## Y3Co2Sn3 (C2/m), -1.5% biaxial strain in the (001) plane
DFT-r2SCAN results
longest Sn bond length in the first coordination shell: 3.438 Å
strain along the (001) plane normal: 1.131 %

## WV2C (Cmcm), on the lattice of NbV2C
rev-vdW-DF2 results
DOS within ~0.2 eV of EF: 0.517 states/eV per atom

## C30H18 (P21/c, monoclinic), at 4 gigapascals
r2SCAN+rVV10 results
orientationally averaged effective hole mass (harmonic average): 0.889 mₑ

## ordered PbHf0.5Zr0.5F6 (C222, orthorhombic)
PET-MAD-S 1.6 (machine-learned potential) results
E_f: -3.6 eV atom⁻¹

## W2CoPt (Pmmm, orthorhombic)
r2SCAN-L results
total magnetic moment per atom: 0.2 Bohr magnetons per atom

## Al5Ga2P6As (R3m, rhombohedral), at 1 gigapascals
PET-OMat-S (machine-learned potential) results
average volume per atom: 21 Å³/atom

## H2Mg2O3 (P-3m1, trigonal)
QSGW results
calculated bandgap energy: 8.2 eV

## PbBeZnSe3 (P3m1)
PET-OMat-S (machine-learned potential) results
E_f: -0.5 eV atom⁻¹

## Rh5Ni3 (I-4m2, tetragonal)
DFT-r2SCAN results
remark: doubtful
E_f: 0.0 eV atom⁻¹

## La3Al15Ge5O37 (Cc, monoclinic)
DFT-PBEsol results
remark: doubtful: the cell isn't fully relaxed
average volume per atom: 10 Å³/atom

## ordered Ba2AuSb0.5P0.5 (P2/m, monoclinic)
TASK results
orientationally averaged effective hole mass (harmonic average): 0.319 mₑ

## Ca3La3As2PS3 (Cm), on the lattice of Ca3Y3As2PS3
ωB97X results
calculated minimum direct band gap: 5.662 eV